First-principles data

molybdenum trisulfide in Imma, +1% (001) biaxial strain by r2SCAN meta-GGA (remark: without LO-TO splitting) -> highest zone-center phonon frequency 454 cm⁻¹
Ni2AgIn in P4/mmm by SCAN -> volume 14 Å³ per atom
Na2Zn2GeSn in P-6m2 by SCAN+rVV10 (remark: doubtful) -> density of states within about 0.2 eV of the Fermi level 0.329 states/eV per atom
PdInSn in F-43m by DFT (PBEsol) -> bulk modulus 90 GPa
hexagonal magnesium diboride, shear strain of +3% between the [1-100] and [11-20] directions by r2SCAN meta-GGA -> lowest optical phonon at the zone centre (negative if imaginary) 329.4 cm⁻¹
TiAsH in F-43m by r2SCAN meta-GGA -> density 4.382 g/cm³, mean distance to the nearest neighbour 2.479 Å, lattice constant a 5.725 Å, mean distance from the As site to its 4 nearest neighbours 2.479 Å
Ca3ZnAl3In2 in P-62m by SevenNet-0 (machine-learned potential) -> shear modulus (Hill average) 18.80 GPa, Young's modulus (Hill average) 49.65 GPa, elastic constant C11 67.92 GPa, elastic constant C12 34.68 GPa, elastic constant C13 35.05 GPa, elastic constant C33 69.37 GPa
RbNaCdSnS4 in I-4 by HSE06 hybrid DFT -> lowest optical phonon at the zone centre (negative if imaginary) 60.39 cm⁻¹